Zr4Mo in C2/m by PET-OMAD-S (machine-learned potential) => bulk modulus 98 GPa
ZrTiBSe in P-6m2 by MACE-MPA-0 (machine-learned potential) => bulk modulus 145 GPa
Mg2Sc6N in Fm-3m by GGA-PBEsol => bulk modulus 66 GPa
Ta3MoW2B6 in C2 by GGA-PBEsol => bulk modulus 325 GPa